Calculated properties

crystal  symmetry  theory  remark  theoretical energy gap [eV]  measured
orthorhombic Hf4GaC2  Cmcm  r2SCAN  -  0.0  -
orthorhombic PrAc2RhO7  Cmcm  HSE06  4f levels left out  1.1  -
monoclinic CdInAlSiP4  Pc  HSEsol  -  2.1  -
LiZnSCl  R3m  HSE06  -  4.0  -
cubic CdZnAl4O8  F-43m  HSE06  -  5.1  -
NbRuP  F-43m  HSE06  -  0.9  -
K3Cu2MgF9  Cmcm  HSE06  -  4.2  -
trigonal Hg2W3MoSe6S2  P-3m1  HSE06  -  0.6  -
Cu12Ti5O16  I23  an optimally tuned hybrid with spin-orbit coupling  -  4.4  -
MgAs2  P41212  HSE06  -  1.8  -
DyHS  P63/mmc  HSE06  4f levels left out  2.8  -
orthorhombic CdZn(CN2)2  I212121  r2SCAN+rVV10  -  3.0  -
triclinic ordered Ga2Te1.75Se1.25  P1  DD-r2SCANH with spin-orbit coupling  -  2.0  -
rhombohedral MgZnTeSe  R3m  HSE06  -  2.5  -
monoclinic lanthanum(III) tungstate  C2/c  HSE06  -  5.4  -
rhombohedral CaNbN2  R-3m  r2SCAN  -  0.0  -
monoclinic zinc tungstate  P2/c  HSE06  -  4.4  -
monoclinic RuAsSe  P21/c  HSE06  -  1.8  -
siliceous ferrierite (silicon dioxide)  Immm  HSE06  -  7.5  SiO2 (amorphous, fused silica): band gap 9.0 eV (298 K)
B3O3F3  R-3c  HSE06  -  9.1  -
orthorhombic La2Ac4O6Te3  Fmmm  DD-r2SCANH with spin-orbit coupling  -  3.2  -
orthorhombic titania  Pbcn  HSE06  -  3.5  TiO2 (phase not stated): band gap 3.2 eV
trigonal Ba9Bi4C6H6Te4I5F17  P3  HSE06  -  1.7  -
CdZnSb3As  P21/c  HSE06  -  0.9  -
cubic SrCaNi2H6  Fm-3m  r2SCAN  -  0.0  -
hexagonal LiMgTi2TaC2O3  P63mc  r2SCAN  -  0.0  -
monoclinic Sr2Bi2CuTi3O12  C2  HSE06  -  3.5  -
trigonal Mg3Nb6O11  P-3m1  HSE06  -  1.2  -
tetragonal Ga4Bi3Sb  I-42m  r2SCAN  -  0.0  -
monoclinic hafnium pyrophosphate  P21/c  r2SCAN  -  5.9  -
PtVF8  Pmna  r2SCAN+U+rVV10  -  0.4  -
tetragonal Ba2MoO5  I4cm  DD-RSH-CAM with spin-orbit coupling  -  5.7  -